## stibnite diantimony trisulfide in Pnma, substitutional bismuth on the sulfur site (BiS), Wyckoff position 4c, coordinated by 3 Sb at an average distance of 2.75 Å
DD-RSH-CAM results
remark: a further charge may be stable; this method missed its lab check
lowest value of q among the stable charge states: -1 e

## lead zirconate titanate 50/50 (Pb2ZrTiO6) in R3m, substitutional iridium on the titanium site (IrTi)
HSE06 results
lowest value of q among the stable charge states: -5 e

## quartz-type germanium(IV) oxide, substitutional gold on the germanium site (AuGe)
r2SCAN with HSE06 band edges results
remark: a further charge may be stable
lowest value of q among the stable charge states: -3 e

## zinc-blende cadmium(II) telluride, substitutional palladium on the cadmium site (PdCd)
DD-RSH-CAM results
remark: a charge may not be stable
lowest value of q among the stable charge states: -2 e

## AlGa3P4 in P-43m, substitutional silver on the aluminum site (AgAl), chemically ordered alloy
HSE06 results
lowest value of q among the stable charge states: -2 e

## rhombohedral dibismuth triselenide in R-3m, platinum interstitial (Pt_{i})
DD-RSH-CAM results
remark: a lower state may be missing; a further charge may be stable; this method missed its lab check
lowest value of q among the stable charge states: 0.00 e

## MgSe4Zn3 in P-43m, substitutional antimony on the zinc site (SbZn), chemically ordered alloy
HSE06 results
lowest value of q among the stable charge states: -1 e

## α-AlF3 in R-3c, Ca on Al's site
DD-RSH-CAM results
remark: a further charge may be stable; this method missed its lab check
lowest value of q among the stable charge states: -1 e

## cubic lanthanum sesquioxide in Ia-3, argon interstitial (Ar_{i})
HSE06 results
remark: the carriers may be the host's own; a lower state may be missing; a further charge may be stable; this method missed its lab check
lowest value of q among the stable charge states: -1 e

## zinc-blende GaP in F-43m, Nb on Ga's site
DD-RSH-CAM results
lowest value of q among the stable charge states: -1 e

## AlInP2 in P-4m2, magnesium interstitial (Mg_{i})
r2SCAN with HSE06 band edges results
remark: a further charge may be stable; a lower state may be missing; the guest may have taken a host atom's site
lowest value of q among the stable charge states: 0.00 e

## monoclinic hafnium(IV) oxide, molybdenum interstitial (Mo_{i})
r2SCAN with HSE06 band edges results
remark: a lower state may be missing
lowest value of q among the stable charge states: -2 e

## gamma-indium(II) selenide in R3m, carbon interstitial (C_{i})
HSE06 results
remark: a lower state may be missing; this method missed its lab check
lowest value of q among the stable charge states: -1 e

## cubic boron monoarsenide, substitutional niobium on the boron site (NbB)
DD-RSH-CAM results
remark: a charge may not be stable
lowest value of q among the stable charge states: -2 e

## MgZn7Se8 in F-43m, Re on Mg's site, an ordered alloy
DD-RSH-CAM results
lowest value of q among the stable charge states: 0.00 e

## α-TeO2 in P41212, interstitial Ag
r2SCAN with HSE06 band edges results
remark: a lower state may be missing
lowest value of q among the stable charge states: -1 e

## Dy2O3 in Ia-3, Fe on Dy's site, on the 8a site with 6 O neighbours at a mean 2.28 Å
r2SCAN with HSE06 band edges results
remark: a charge may not be stable; this method missed its lab check
lowest value of q among the stable charge states: -2 e

## rhombohedral barium metatitanate in R3m, palladium interstitial (Pd_{i})
HSE06 results
remark: a lower state may be missing; a further charge may be stable; this method missed its lab check
lowest value of q among the stable charge states: 0.00 e

## rhombohedral yttrium oxide fluoride in R-3m, silver interstitial (Ag_{i})
r2SCAN with HSE06 band edges results
remark: a lower state may be missing; a further charge may be stable
lowest value of q among the stable charge states: -1 e

## wurtzite BeO in P63mc, interstitial Ar
DD-RSH-CAM results
remark: the carriers may be the host's own; a lower state may be missing; this method missed its lab check
lowest value of q among the stable charge states: -4 e